rev-vdW-DF2 run on the reaction Rh(acac)2* + H* → Rh(acac)* + Hacac* on Al/Rh-terminated RhAl(110), Hacac: acetylacetone (enol), acac: acetylacetonate (remark: the saddle is only one stage's, and another may be higher; a lower path, on which other bonds change too, may exist; the barrier may be far too high, as the path may not begin at the reactant's lowest pose; DFT didn't follow the whole path) finished: breaking Rh-O bond distance at the TS = 2.03 Å, transition-state O–H distance for the bond being formed = 1.18 Å, imaginary frequency of the transition state (magnitude, rigid slab) = 951 1/cm, net Bader charge of the adsorbate at the transition state = -0.68 e, ZPE correction to Ea,fwd = 0.02 eV